HSE06 run on MoZn3 (P63/mmc), (0001) surface, 11.1 Å film finished: computed electronic band gap = 0.00 eV
BEEF-vdW run on CrMn4Se8 (R-3m) finished: density of states N(E) averaged over approximately EF ± 0.4 eV = 0.546 states/eV per atom, spin polarisation near the Fermi level = -19.45 %, maximum site-projected spin moment = 3.964 μB